DFT results

Calculations on a sheet of MgC12 with r2SCAN+rVV10 yield a density of states within about 0.2 eV of the Fermi energy of 0.134 states/eV per atom. Calculations on Re₆CoNi [P6̄m2, No. 187] with r2SCAN (remark: doubtful: two programs disagree under PBEsol) yield a n(589 nm) of 3.460, a k (589 nm) of 4.484 and a k (193 nm) of 2.952. With PBEsol, we obtain for CeRuBiO [P4/nmm] an elastic stiffness coefficient c13 of 74.65 GPa, an elastic stiffness coefficient c33 of 84.45 GPa, an elastic stiffness coefficient c44 of 37.32 GPa, a highest spin magnetic moment among all atomic sites of 0.669 μB, a VRH Poisson's ratio of 0.323 and a polycrystalline longitudinal elastic wave velocity v_l of 3.671 km s⁻¹. Calculations on C₂₈H₂₄N₂O₄Se₄ [P1̄, No. 2] with r2SCAN+D3(BJ) (remark: doubtful) yield a hole effective mass m_h* harmonically averaged over directions of 4.886 mₑ. Calculations on NaAg₂TlSe₂ [P3̄m1, No. 164] with GAM yield a formation energy from the elements of -0.33 eV/atom. With r2SCAN, we obtain for TiGe [P63/mmc] a volume of 21.4 Å³/atom. Calculations on germanium dioxide (GeO₂) [I4/m, No. 87] with HSE06 yield a computed electronic band gap of 4.92 eV. Experimentally, GeO2 (amorphous) has an optical gap of 5.6 eV (absorption edge, fused glass). Calculations on La₂AgAuO₄ [P1̄, No. 2] (+2% strain along [010], no Poisson relaxation) with r2SCAN-L yield a computed electronic band gap of 2.04 eV. With r2SCAN, we obtain for Ti₄IrNi₃ [R3̄m, No. 166] a formation energy from the elements of -0.52 eV/atom. With MACE-MPA-0 (machine-learned potential), we obtain for Co₂PtIr₂Al₃ [Pmm2, No. 25] (remark: without LO-TO splitting) a highest phonon wavenumber at q = 0 (without LO–TO splitting) of 350 cm-1. With PBEsol, we obtain for V₆Pt₇ [R3̄m, No. 166] a formation energy from the elements of -0.20 eV/atom. With r2SCAN, we obtain for ZrCdMg₂ [P4/mmm, No. 123] (remark: without LO-TO splitting) a highest phonon wavenumber at q = 0 (without LO–TO splitting) of 276 cm-1.